DFT results

According to DFT (r2SCAN), NiSeS (Imma) has a magnetic moment per atom of 0.0 μB/atom.
At the DFT (r2SCAN) level, GeO(SO4) (C2/c, #15) shows a G-modulus of 58 GPa and a Young modulus of 146 GPa.
According to r²SCAN+rVV10, the (101) surface of VGaAl2 (I-4m2) has a surface energy per unit area of 2.1 J m-2.
According to hybrid DFT (HSE06), AgAl3As2Te2 (P-4m2) has a calculated energy gap of 1.5 eV.
At the HSE06+D3 level, ordered Cd0.5Zn0.5Se (P-4m2, #115) shows an average volume per atom of 25 Å3/atom.
At the r²SCAN+rVV10 level, a neutral vacant N site in CaPbN (P4/nmm, #129) (N-rich) shows a ΔE_f of 0.2 eV.
At the DFT (r2SCAN) level, Ta4Ni2Pt3 (Imm2, #44) shows a magnetic moment per atom of 0.0 μB/atom.
At the DFT (r2SCAN) level, HfOsIrIn (F-43m, #216) shows a magnetic moment per atom of 0.0 μB/atom.
According to DFT (r2SCAN), MnFeOsIr (P21/m) has a formation enthalpy of -0.1 eV/atom.
According to DFT (r2SCAN), Ca3Al22N24 (P-3m1) has a calculated density of 3.20 g/cc, an energy above the lowest-energy combination of other phases of 130 meV per atom and an atomization energy per atom of 5.53 eV/atom.
In the lab, TaCr2 (C14, P63/mmc) shows a density of 11.2 g/cm³. At the DFT (PBEsol) level, TaCr2 (Fd-3m) shows a calculated density of 11.74 g/cc, an energy above the lowest-energy combination of other phases of -59 meV per atom and an electronic density of states at the Fermi level N(E_F) of 0.97 per eV per atom.
At the DFT-LDA level, Ni5Be4Si2 (Immm, #71) shows a calculated density of 6.13 g/cc, an energy above the lowest-energy combination of other phases of 36 meV per atom and an electronic density of states at the Fermi level N(E_F) of 0.36 per eV per atom.